amorphous InGaZnO4 with one O atom replaced by F, original O-site coordination: 1 Ga + 3 In at 1.91, 2.14, 2.26 and 2.33 Å, respectively | DD-PBE0 (remark: a learned potential made the glass; not checked against measurements; one site in one model) | (1-/1+) CTL below the CBM -0.75 eV